GGA-PBE gives Li2MgO8P2Pb [P-3, trigonal] (uniaxial strain ε = +1.6% along [11-20]) (remark: doubtful) a CBM effective mass of 0.72 m0.
PBE+D3(BJ) gives BrIn2Sb [P-6m2, hexagonal] (external pressure of 2 GPa) a density ρ of 6.765 g/cc, an average nearest-neighbor distance of 2.969 Å, a shortest bond length from Sb to its first coordination sphere of 3.069 Å, a distance from Sb to its farthest first-shell neighbor of 3.069 Å and a volume change of -35.13 %.